ωB97M-V//r²SCAN+rVV10 predicts that MoOCl₄ on clean anatase TiO₂(101) (coverage 0.86 per nm², reacted: split into MoOCl3 (on O and Ti) and Cl (on Ti), 1 Mo-Cl bond opened) (remark: not checked against measurements; other products may be lower) has a reactive adsorption energy from the gas (negative if exothermic) of -1.75 eV.
r²SCAN on r²SCAN+rVV10 geometries predicts that intact adsorbed MgCp2 on a-Si₃N₄ surface at coverages of 4.3 nm⁻² for NH₂ and 4.3 nm⁻² for NH (surface coverage 0.86 nm⁻²) (remark: one small patch, and a learned potential made the glass; the surface is metastable, as it has a lower form; partly dissociated, with a bond stretched by over 18%) has a shift of the vacuum level by the adsorbate (relative to the adsorbate-free surface) of 1.32 eV.